Calculations on AgMg26O27 (I4/mmm) with DFT-r2SCAN (remark: the magnetic order is undecided) yield a magnetic moment per atom of 0.02 μB per atom.

With DFT-r2SCAN, we obtain for Mg26MnO27 (Fm-3m) (remark: the magnetic order is undecided) a magnetic moment per atom of 0.09 μB per atom.

Calculations on wurtzite GaN (P63mc) with r²SCANh yield a magnetic moment per atom of 0.00 μB per atom.

Calculations on AlB2-type VB2 (P6/mmm) with r²SCAN+rVV10 yield a magnetic moment per atom of 0.00 μB per atom.

With DFT-r2SCAN, we obtain for CeMg2Ge2 (P4/mmm) a magnetic moment per atom of 0.00 μB per atom.

Calculations on CaIr2Si2 (I4/mmm) with r²SCAN+rVV10 yield a magnetic moment per atom of 0.00 μB per atom.

Calculations on Na7Lu8PdS16 (R3m) with DFT-PBEsol yield a magnetic moment per atom of 0.00 μB per atom.

With r²SCAN+rVV10, we obtain for AlB2-type NbB2 a magnetic moment per atom of 0.00 μB per atom.